Computed values

MgScSn₂ (P4/mmm) was studied in HISS, where its bulk modulus equals 65 GPa. Within SevenNet-l3i5 (machine-learned potential), La6Sn2ON (Fm-3m) is found to have a bulk modulus of 64 GPa. V5Si (Cmmm) was studied in DFT (PBEsol), where its bulk modulus equals 203 GPa. In₂SeBr₄ (I4/mmm) was studied in DFT-LDA, where its bulk modulus equals 20 GPa. Within SevenNet-0 (machine-learned potential), CoNi₂Cu₃Zn₃Al₃ (Cmm2) is found to have a bulk modulus of 120 GPa. Hg2SeS (P1) was studied in MACE-MPA-0+D3(BJ) (machine-learned potential), where its bulk modulus equals 27 GPa. Al₃PAs₂ (P6₃mc) was studied in PET-MAD-S 1.6 (machine-learned potential), where its bulk modulus equals 73 GPa. Within DFT (PBEsol), AgZn₂ (P3̄m1) is found to have a bulk modulus of 103 GPa.